Calculated properties

Formula; Symmetry; System; Functional; Remark; Anisotropic component (A∥ − A_iso)/2 of the ⁹¹Zr hyperfine tensor [MHz]
hafnium zirconium oxide HfZrO4; Pc, monoclinic; complex formed by Sr substituting for Hf and La substituting for Zr, polar orthorhombic phase, Hf and Zr in alternate (001) planes, charge 0, spin 1/2, about C1 symmetry, nucleus: Zr with 7 O at 2.11 to 2.19 Å, 2.14 Å from the atom with the most spin; r2SCAN on HSE06 geometries; "the defect's images may have set the spin's place; the isotropic part lacks core polarization; in a test radical the isotropic part was over 25% off the all-electron value"; 0.27
monoclinic ZrO2; P2_1/c, monoclinic; complex formed by Ga substituting for Zr and Al substituting for Zr, charge -1, spin 1/2, about C1 symmetry, nucleus: Zr with 7 O at 2.05 to 2.35 Å, 4.89 Å from the atom with the most spin; PBEsol on HSE06 geometries; "this charge is never the stable one; the isotropic part lacks core polarization"; -0.49
zircon (ZrSiO4); -; complex formed by N substituting for O and F substituting for O, charge +1, spin 1/2, about Cs symmetry, nucleus: Zr with 6 O at 2.07 to 2.25 Å, 1 N at 2.22 Å and 1 F at 2.61 Å, 2.22 Å from the atom with the most spin; DD-PBE0 on HSE06 geometries; the isotropic part lacks core polarization; 1.08